Computed values

[r2SCAN-L] MgAlGaHfO6 (R3, No. 146): CBM effective mass = 0.43 mₑ